Calculated properties

[r2SCAN+rVV10] rock-salt MgO supercell with 1 of its 16 Mg atoms replaced by Be, (111) film at +1% biaxial strain, space group Cm, pseudocubic axes a ≤ b ≤ c (remark: not checked against measurements; includes local shifts around the defects): mean Mg polar displacement ⟨u_a⟩ = 0.018 Å, mean Mg polar displacement along the b axis = 0.019 Å, site-averaged Mg polar displacement δ_c = 0.019 Å, point-charge polarization with formal ionic charges = 12.0 μC/cm2